Crystal; Symmetry; Case; Method; Remark; Result
H-covered 4H-SiC(0001) face (H:Si = 1:1 in the top layer) after 6.1 H per nm² are replaced by Br; -; removal of one surface atom as CBr4(g), periodic surface cell, 0.98 nm² in area; r2SCAN+rVV10; "not checked against measurements; an upper bound; on the hexagonally stacked one of this polytype's two terraces"; removal energy at the easiest site found, with any ligands taken from the surface 14.72 eV
gaseous Al(O2CH)3; -; name: tris(formato)aluminium; binary-encounter-Bethe (BEB) theory on G0W0 levels//ωB97X-D3(BJ); this method missed its lab check; peak electron-impact total ionization cross section (TICS) 16.8 Å²
wurtzite zinc(II) oxide; -; pair made of a substitutional Cu impurity at the Zn site and a substitutional Al impurity at the Zn site, charge +1, spin 1/2, about Cs symmetry, nucleus: Cu with 4 O at 1.92 to 2.18 Å, part of the defect and with the most spin; HSE06 hybrid DFT; -; "spin-up minus spin-down electron count in the atom's Voronoi cell 0.791 electrons; integrated s spin density inside the atomic PAW sphere 0.006 electrons; p-orbital spin population in the atom's PAW sphere 0.008 electrons; d-projected spin magnetization within the atom's PAW sphere 0.765 electrons"
gaseous WOI; -; name: iodooxotungsten; binary-encounter-Bethe (BEB) theory on G0W0 levels//ωB97X-D3(BJ); not checked against measurements; "electron-impact ionization rate constant (Maxwellian EEDF, Te = 2 eV) 6e-16 m³/s; electron-impact ionization rate constant (Maxwellian EEDF, Te = 3 eV) 4.3e-15 m³/s; electron-impact ionization rate constant (Maxwellian EEDF, Te = 5 eV) 2.4e-14 m³/s; electron-impact ionization rate constant (Maxwellian EEDF, Te = 10 eV) 1e-13 m³/s"
titanium disilicide (TiSi2); Fddd, orthorhombic; Cl randomly substituted for Si, 18% of Si sites, equivalent to 11.9 per 100 total lattice sites, no thermal vibrations, isotropic average; PBEsol + Kubo-Greenwood; -; "residual electrical resistivity 165 uOhm cm; specific residual resistivity of the defects ρ0/c 14 μΩ cm per % of sites"
dimolybdenum nitride (Mo2N); I4_1/amd, tetragonal; diffusion of interstitial Ge; r2SCAN meta-GGA; -; "q_Bader(Ge) at the transition state -0.34 e; magnetic moment of Ge at the transition state 0 μB; relaxation volume at the saddle point 22.1 Å3; shortest Ge-Mo interatomic distance at the saddle point 2.23 angstrom; shortest Ge-N interatomic distance at the saddle point 2.78 angstrom"
Ge adatom on Al(100); -; -; r2SCAN+rVV10; -; place-exchange energy with a surface atom 0.837 eV
wurtzite aluminum nitride; P6_3mc, hexagonal; pair made of a substitutional Zr impurity at the Al site and a substitutional Ti impurity at the Al site, lowest formation energy configuration for each q; HSE06 hybrid DFT; not checked against measurements; "hydrostatic strain-induced shift in formation energy for charge state q = 0 at ΔV/V = -1.5% 256 meV; hydrostatic strain-induced shift in formation energy for charge state q = 0 at ΔV/V = +1.5% -249 meV; ΔE_form (-2% biaxial strain, (001) plane, q = 0) 848 meV; ΔE_form (+2% biaxial strain, (001) plane, q = 0) -857 meV; strain-induced shift in formation energy for the lowest-energy defect orientation, uniaxial stress along [100], -1% strain, q = 0 146 meV; strain-induced shift in formation energy for the lowest-energy defect orientation, uniaxial stress along [100], +1% strain, q = 0 -160 meV"